Calculated properties

Crystal & System & Functional & Remark & Result \\
\hline
hydrogen-passivated silicon (110) surface & neutral S atom on Si's site, 1.25 nm² cell & r2SCAN+rVV10 & - & mean length of the S atom's bonds to the host (in the second atomic layer) 2.44 Å; mean length of the S atom's bonds to the host (in the third atomic layer) 2.46 Å; mean length of the S atom's bonds to the host (in the fourth atomic layer) 2.46 Å; mean length of the S atom's bonds to the host (in the sixth atomic layer) 2.46 Å; mean length of the S atom's bonds to the host (in the top atomic layer, without that site's H) 2.30 Å \\
(000$\bar{1}$) face of 4H-SiC terminated by hydrogen & neutral S atom on C's site, 0.98 nm² cell & r2SCAN+rVV10 & the dopant has lost some of that site's bonds & mean length of the S atom's bonds to the host (in the top atomic layer) 2.34 Å \\